| compound | symmetry | system | functional | remark | result |
|---|---|---|---|---|---|
| Al3Hf | I4/mmm | free-standing 1.11 nm thick (001) film, D022 structure, 5 atomic layers, both faces Al-terminated, 300 K, current along [110] | RPBE on rescaled r²SCAN geometries | not checked against measurements | width-normalized ballistic conductance at ΔE_F = -0.2 eV 6.33 G₀/nm; width-normalized ballistic conductance at ΔE_F = -0.1 eV 6.43 G₀/nm; width-normalized ballistic conductance at ΔE_F = +0.1 eV 6.68 G₀/nm; width-normalized ballistic conductance at ΔE_F = +0.2 eV 6.16 G₀/nm |
| Cu2Al3 | P-3m1 | free-standing 0.43 nm thick (10-10) film, 4 atomic layers, both faces Al-terminated, 300 K, current along [0001] | PBEsol on rescaled r²SCAN geometries | not checked against measurements | ballistic conductance per unit width 4.41 G₀/nm; conductance per unit cross-section in the ballistic limit 0.803 ×10¹⁵ S/m²; conductance per unit cross section relative to bulk in the ballistic limit 1.40; conductivity normalised by its bulk value at the same constant τ 1.48 |
| Co | P63/mmc | free-standing 0.79 nm thick (0001) film, 4 atomic layers, with 9.6 F atoms/nm² adsorbed in an ordered layer on the top face, 300 K, current along [1-100] | r²SCAN on rescaled PBEsol geometries | not checked against measurements; a lower magnetic state may have been missed | width-normalized ballistic conductance at ΔE_F = -0.2 eV 9.64 G₀/nm; width-normalized ballistic conductance at ΔE_F = -0.1 eV 9.49 G₀/nm; width-normalized ballistic conductance at ΔE_F = +0.1 eV 9.19 G₀/nm; width-normalized ballistic conductance at ΔE_F = +0.2 eV 9.73 G₀/nm |
| cubic AlPt | P2_13 | substrate-free layer, 1.22 nm thick, parallel to the (100) plane, 10 atomic layers, Al/Pt termination on both surfaces, each cut 0.92 Å above the next Al/Pt layer, ordered H adlayer on the top surface at 4.2 atoms/nm², T = 300 K, transport along the lower-conductance in-plane <100> direction | PBEsol on rescaled r²SCAN geometries | not checked against measurements | ballistic conductance per unit width 4.32 G₀/nm; conductance per unit cross-section in the ballistic limit 0.275 ×10¹⁵ S/m²; conductance per unit cross section relative to bulk in the ballistic limit 1.32; conductivity normalised by its bulk value at the same constant τ 1.08; ballistic conductance ratio G/G_clean (same crystallographic direction) 0.845 |
| TaN | Fm-3m | free-standing 1.32 nm thick (100) film, 6 atomic layers, 300 K, current along [001] | PBEsol + non-self-consistent spin-orbit coupling on rescaled r²SCAN geometries | not checked against measurements | ballistic conductance per unit width 16.9 G₀/nm; conductance per unit cross-section in the ballistic limit 0.996 ×10¹⁵ S/m²; conductance per unit cross section relative to bulk in the ballistic limit 0.706; conductivity normalised by its bulk value at the same constant τ 0.553 |
| cubic TaC | Fm-3m | substrate-free layer, 0.22 nm thick, parallel to the (100) plane, 1 monolayer, 300 K, transport along [001] | RPBE on rescaled r²SCAN geometries | not checked against measurements | width-normalized ballistic conductance at ΔE_F = -0.2 eV 1.94 G₀/nm; width-normalized ballistic conductance at ΔE_F = -0.1 eV 1.83 G₀/nm; width-normalized ballistic conductance at ΔE_F = +0.1 eV 1.83 G₀/nm; width-normalized ballistic conductance at ΔE_F = +0.2 eV 2.00 G₀/nm |
| hexagonal TaSi2 | P6_222 | substrate-free layer, 1.13 nm thick, parallel to the (10-11) plane, 29 atomic layers, symmetric Si termination, as-cut d_12 = 0.67 Å to the subsurface Si layer, T = 300 K, I ∥ [11-2-3] | RPBE on rescaled r²SCAN geometries | not checked against measurements | width-normalized ballistic conductance at ΔE_F = -0.2 eV 3.88 G₀/nm; width-normalized ballistic conductance at ΔE_F = -0.1 eV 3.86 G₀/nm; width-normalized ballistic conductance at ΔE_F = +0.1 eV 3.09 G₀/nm; width-normalized ballistic conductance at ΔE_F = +0.2 eV 2.78 G₀/nm |
| cubic Al2Pt | Fm-3m | substrate-free layer, 1.88 nm thick, parallel to the (110) plane, 9-monolayer film, J ∥ [001], 300 K | PBEsol + non-self-consistent spin-orbit coupling on rescaled r²SCAN geometries | not checked against measurements | ballistic conductance per unit width 15.1 G₀/nm; conductance per unit cross-section in the ballistic limit 0.623 ×10¹⁵ S/m²; conductance per unit cross section relative to bulk in the ballistic limit 0.717; conductivity normalised by its bulk value at the same constant τ 0.459 |
| trigonal Al3Ni2 | P-3m1 | substrate-free layer, 0.76 nm thick, parallel to the (10-10) plane, 7 atomic layers, Al-terminated on both sides, T = 300 K, transport along [0001] | RPBE on rescaled r²SCAN geometries | not checked against measurements | width-normalized ballistic conductance at ΔE_F = -0.2 eV 3.41 G₀/nm; width-normalized ballistic conductance at ΔE_F = -0.1 eV 3.12 G₀/nm; width-normalized ballistic conductance at ΔE_F = +0.1 eV 3.49 G₀/nm; width-normalized ballistic conductance at ΔE_F = +0.2 eV 3.72 G₀/nm |
| tetragonal Al3Ru2 | I4/mmm | substrate-free layer, 1.09 nm thick, parallel to the (110) plane, 5-monolayer film, J ∥ [1-10], 300 K | RPBE on rescaled r²SCAN geometries | not checked against measurements | width-normalized ballistic conductance at ΔE_F = -0.2 eV 7.12 G₀/nm; width-normalized ballistic conductance at ΔE_F = -0.1 eV 5.98 G₀/nm; width-normalized ballistic conductance at ΔE_F = +0.1 eV 5.66 G₀/nm; width-normalized ballistic conductance at ΔE_F = +0.2 eV 4.99 G₀/nm |
| cubic CoSi | P2_13 | substrate-free layer, 1.75 nm thick, parallel to the (100) plane, 32 atomic planes, top and bottom Co/Si-terminated and truncated 0.87 Å above the next Co/Si plane, ordered F adatoms on the top face at a coverage of 5.2 nm⁻², 300 K, in-plane transport along the better-conducting <100> axis | DFT-r2SCAN | not checked against measurements; magnetic here, unlike the bulk, perhaps spuriously; functionals differ widely on its moments | width-normalized ballistic conductance at ΔE_F = -0.2 eV 4.99 G₀/nm; width-normalized ballistic conductance at ΔE_F = -0.1 eV 4.05 G₀/nm; width-normalized ballistic conductance at ΔE_F = +0.1 eV 3.71 G₀/nm; width-normalized ballistic conductance at ΔE_F = +0.2 eV 4.06 G₀/nm |
| Re | P63/mmc | free-standing 1.34 nm thick (0001) film, 6 atomic layers, 300 K, current along [11-20] | PBEsol + non-self-consistent spin-orbit coupling on rescaled r²SCAN geometries | not checked against measurements | width-normalized ballistic conductance at ΔE_F = -0.2 eV 21.8 G₀/nm; width-normalized ballistic conductance at ΔE_F = -0.1 eV 21.2 G₀/nm; width-normalized ballistic conductance at ΔE_F = +0.1 eV 17.1 G₀/nm; width-normalized ballistic conductance at ΔE_F = +0.2 eV 16.0 G₀/nm |
| cubic CoSi2 | Fm-3m | substrate-free layer, 1.13 nm thick, parallel to the (110) plane, slab of 6 atomic layers, ordered Cl adlayer (5 atoms/nm²) on the top surface, 300 K, transport along [1-10] | RPBE on rescaled r²SCAN geometries | not checked against measurements | ballistic conductance per unit width 8.24 G₀/nm; conductance per unit cross-section in the ballistic limit 0.559 ×10¹⁵ S/m²; conductance per unit cross section relative to bulk in the ballistic limit 0.714; conductivity normalised by its bulk value at the same constant τ 0.535; ballistic conductance ratio G/G_clean (same crystallographic direction) 0.875 |
| cubic AlOs | Pm-3m | substrate-free layer, 1.95 nm thick, parallel to the (100) plane, 13 atomic layers, Al-terminated on both sides, T = 300 K, transport along [011] | RPBE on rescaled r²SCAN geometries | not checked against measurements | width-normalized ballistic conductance at ΔE_F = -0.2 eV 28.7 G₀/nm; width-normalized ballistic conductance at ΔE_F = -0.1 eV 28.1 G₀/nm; width-normalized ballistic conductance at ΔE_F = +0.1 eV 24.4 G₀/nm; width-normalized ballistic conductance at ΔE_F = +0.2 eV 21.3 G₀/nm |
| cubic AlRu | Pm-3m | substrate-free layer, 4.01 nm thick, parallel to the (110) plane, 19-monolayer film, J ∥ [001], 300 K | DFT-r2SCAN | not checked against measurements; a slightly lower magnetic state may exist | ballistic conductance per unit width 62.7 G₀/nm; conductance per unit cross-section in the ballistic limit 1.21 ×10¹⁵ S/m²; conductance per unit cross section relative to bulk in the ballistic limit 0.957; conductivity normalised by its bulk value at the same constant τ 0.820 |
| cubic AlSc | Pm-3m | substrate-free layer, 2.87 nm thick, parallel to the (100) plane, 17 atomic layers, Al-terminated on both sides, T = 300 K, transport along [010] | DFT-r2SCAN | not checked against measurements | ballistic conductance per unit width 13.3 G₀/nm; conductance per unit cross-section in the ballistic limit 0.360 ×10¹⁵ S/m²; conductance per unit cross section relative to bulk in the ballistic limit 0.948; conductivity normalised by its bulk value at the same constant τ 0.910 |
| trigonal Al3Pd2 | P-3m1 | substrate-free layer, 0.42 nm thick, parallel to the (11-20) plane, 2-monolayer film, J ∥ [0001], 300 K | PBEsol on rescaled r²SCAN geometries | not checked against measurements | width-normalized ballistic conductance at ΔE_F = -0.2 eV 5.34 G₀/nm; width-normalized ballistic conductance at ΔE_F = -0.1 eV 5.87 G₀/nm; width-normalized ballistic conductance at ΔE_F = +0.1 eV 5.01 G₀/nm; width-normalized ballistic conductance at ΔE_F = +0.2 eV 4.31 G₀/nm |
| tetragonal Ta2Si | I4/mcm | substrate-free layer, 1.76 nm thick, parallel to the (101) plane, [010] transport at 300 K, 27 atomic layers, two Ta-terminated surfaces with an as-cut outer Ta–Si interlayer distance of 0.34 Å | RPBE on rescaled r²SCAN geometries | not checked against measurements | ballistic conductance per unit width 4.49 G₀/nm; conductance per unit cross-section in the ballistic limit 0.196 ×10¹⁵ S/m²; conductance per unit cross section relative to bulk in the ballistic limit 0.489; conductivity normalised by its bulk value at the same constant τ 0.180 |
| cubic TiN | Fm-3m | substrate-free layer, 1.06 nm thick, parallel to the (100) plane, slab of 5 atomic layers, ordered F adlayer (5.6 atoms/nm²) on the top surface, 300 K, transport along [011] | DFT-r2SCAN | not checked against measurements | ballistic conductance per unit width 15.4 G₀/nm; conductance per unit cross-section in the ballistic limit 1.12 ×10¹⁵ S/m²; conductance per unit cross section relative to bulk in the ballistic limit 0.895; conductivity normalised by its bulk value at the same constant τ 0.785; ballistic conductance ratio G/G_clean (same crystallographic direction) 0.879 |
| orthorhombic HfSi2 | Cmcm | substrate-free layer, 3.16 nm thick, parallel to the (010) plane, [001] transport at 300 K, 21 atomic layers, two Si-terminated surfaces with an as-cut outer Si–Hf interlayer distance of 2.10 Å | DFT-r2SCAN | not checked against measurements | ballistic conductance per unit width 16.4 G₀/nm; conductance per unit cross-section in the ballistic limit 0.403 ×10¹⁵ S/m²; conductance per unit cross section relative to bulk in the ballistic limit 0.966; conductivity normalised by its bulk value at the same constant τ 0.903 |
| tetragonal TaAs | I4_1md | substrate-free layer, 0.59 nm thick, parallel to the (001) plane, thickness: 4 atomic layers, termination: asymmetric (Ta on top), top-side adsorbate: ordered O at 8.4 atoms/nm², temperature: 300 K, transport axis: in-plane <100> with the higher conductance | DFT-r2SCAN | not checked against measurements | ballistic conductance per unit width 3.99 G₀/nm; conductance per unit cross-section in the ballistic limit 0.527 ×10¹⁵ S/m²; conductance per unit cross section relative to bulk in the ballistic limit 12.9; conductivity normalised by its bulk value at the same constant τ 13.5 |
| cubic Pt | Fm-3m | substrate-free layer, 0.68 nm thick, parallel to the (111) plane, slab of 3 atomic layers, ordered Cl adlayer (7.5 atoms/nm²) on the top surface, 300 K, transport along [10-1] | DFT-PBEsol | not checked against measurements; the adsorbed atoms are so close that they probably repel and overlap | width-normalized ballistic conductance at ΔE_F = -0.2 eV 13.2 G₀/nm; width-normalized ballistic conductance at ΔE_F = -0.1 eV 12.9 G₀/nm; width-normalized ballistic conductance at ΔE_F = +0.1 eV 12.3 G₀/nm; width-normalized ballistic conductance at ΔE_F = +0.2 eV 11.3 G₀/nm |
| trigonal Ta2N | P-3m1 | substrate-free layer, 1.87 nm thick, parallel to the (01-11) plane, [11-2-3] transport at 300 K, 24 atomic layers, two Ta-terminated surfaces with an as-cut outer Ta–N interlayer distance of 0.18 Å | PBEsol + non-self-consistent spin-orbit coupling on rescaled r²SCAN geometries | not checked against measurements | ballistic conductance per unit width 12.5 G₀/nm; conductance per unit cross-section in the ballistic limit 0.521 ×10¹⁵ S/m²; conductance per unit cross section relative to bulk in the ballistic limit 0.648; conductivity normalised by its bulk value at the same constant τ 0.354 |
| MoP | P-6m2 | free-standing 1.13 nm thick (11-20) film, 7 atomic layers, with 5.6 H atoms/nm² adsorbed in an ordered layer on the top face, 300 K, current along [1-100] | RPBE on rescaled r²SCAN geometries | not checked against measurements; functionals differ widely on its moments | ballistic conductance per unit width 3.40 G₀/nm; conductance per unit cross-section in the ballistic limit 0.231 ×10¹⁵ S/m²; conductance per unit cross section relative to bulk in the ballistic limit 0.387; conductivity normalised by its bulk value at the same constant τ 0.107; percentage of ballistic conductance carried by majority-spin electrons 57 % |
| orthorhombic TiSi2 | Cmcm | substrate-free layer, 2.93 nm thick, parallel to the (010) plane, [001] transport at 300 K, 21 atomic layers, two Si-terminated surfaces with an as-cut outer Si–Ti interlayer distance of 1.99 Å | DFT-r2SCAN | not checked against measurements | width-normalized ballistic conductance at ΔE_F = -0.2 eV 17.0 G₀/nm; width-normalized ballistic conductance at ΔE_F = -0.1 eV 16.5 G₀/nm; width-normalized ballistic conductance at ΔE_F = +0.1 eV 15.8 G₀/nm; width-normalized ballistic conductance at ΔE_F = +0.2 eV 15.8 G₀/nm |
| orthorhombic ZrSi2 | Cmcm | substrate-free layer, 0.99 nm thick, parallel to the (010) plane, [100] transport at 300 K, 6 atomic layers, two Si-terminated surfaces with an as-cut outer Si–Zr interlayer distance of 2.14 Å | RPBE on rescaled r²SCAN geometries | not checked against measurements | width-normalized ballistic conductance at ΔE_F = -0.2 eV 11.2 G₀/nm; width-normalized ballistic conductance at ΔE_F = -0.1 eV 11.4 G₀/nm; width-normalized ballistic conductance at ΔE_F = +0.1 eV 10.4 G₀/nm; width-normalized ballistic conductance at ΔE_F = +0.2 eV 8.90 G₀/nm |
| cubic Au | Fm-3m | substrate-free layer, 0.71 nm thick, parallel to the (111) plane, slab of 3 atomic layers, ordered H adlayer (6.8 atoms/nm²) on the top surface, 300 K, transport along [10-1] | DFT-r2SCAN | not checked against measurements; the adsorbed layer is unstable against desorbing as molecules | width-normalized ballistic conductance at ΔE_F = -0.2 eV 6.17 G₀/nm; width-normalized ballistic conductance at ΔE_F = -0.1 eV 6.54 G₀/nm; width-normalized ballistic conductance at ΔE_F = +0.1 eV 6.00 G₀/nm; width-normalized ballistic conductance at ΔE_F = +0.2 eV 6.04 G₀/nm |
| cubic Ag | Fm-3m | substrate-free layer, 0.71 nm thick, parallel to the (111) plane, slab of 3 atomic layers, ordered N adlayer (6.9 atoms/nm²) on the top surface, 300 K, transport along [10-1] | RPBE on rescaled r²SCAN geometries | not checked against measurements | width-normalized ballistic conductance at ΔE_F = -0.2 eV 3.88 G₀/nm; width-normalized ballistic conductance at ΔE_F = -0.1 eV 3.75 G₀/nm; width-normalized ballistic conductance at ΔE_F = +0.1 eV 3.41 G₀/nm; width-normalized ballistic conductance at ΔE_F = +0.2 eV 3.52 G₀/nm |
| WSi2 | I4/mmm | free-standing 4.09 nm thick (110) film, 18 atomic layers, 300 K, current along [1-1-1] | PBEsol + non-self-consistent spin-orbit coupling on rescaled r²SCAN geometries | not checked against measurements | width-normalized ballistic conductance at ΔE_F = -0.2 eV 12.4 G₀/nm; width-normalized ballistic conductance at ΔE_F = -0.1 eV 11.3 G₀/nm; width-normalized ballistic conductance at ΔE_F = +0.1 eV 11.7 G₀/nm; width-normalized ballistic conductance at ΔE_F = +0.2 eV 11.8 G₀/nm |
| tetragonal NbAs | I4_1md | substrate-free layer, 0.68 nm thick, parallel to the (112) plane, 6-atomic-layer slab with inequivalent surfaces, ordered N overlayer adsorbed on the Nb-terminated top at a coverage of 3.2 atoms nm⁻², current in the [1-10] direction at 300 K | RPBE on rescaled r²SCAN geometries | not checked against measurements; functionals differ widely on its moments | ballistic conductance per unit width 1.69 G₀/nm; conductance per unit cross-section in the ballistic limit 0.191 ×10¹⁵ S/m²; conductance per unit cross section relative to bulk in the ballistic limit 3.17; conductivity normalised by its bulk value at the same constant τ 0.841 |
| HfN | Fm-3m | free-standing 1.69 nm thick (111) film, 13 atomic layers, both faces Hf-terminated, 300 K, current along [1-21] | PBEsol + non-self-consistent spin-orbit coupling on rescaled r²SCAN geometries | not checked against measurements; functionals differ widely on its moments | width-normalized ballistic conductance at ΔE_F = -0.2 eV 15.1 G₀/nm; width-normalized ballistic conductance at ΔE_F = -0.1 eV 16.3 G₀/nm; width-normalized ballistic conductance at ΔE_F = +0.1 eV 17.5 G₀/nm; width-normalized ballistic conductance at ΔE_F = +0.2 eV 15.6 G₀/nm |
| Pt2Al3 | P-3m1 | free-standing 0.63 nm thick (01-12) film, 9 atomic layers, 300 K, current along [01-1-1] | PBEsol + non-self-consistent spin-orbit coupling on rescaled r²SCAN geometries | not checked against measurements | ballistic conductance per unit width 2.84 G₀/nm; conductance per unit cross-section in the ballistic limit 0.348 ×10¹⁵ S/m²; conductance per unit cross section relative to bulk in the ballistic limit 0.815; conductivity normalised by its bulk value at the same constant τ 0.357 |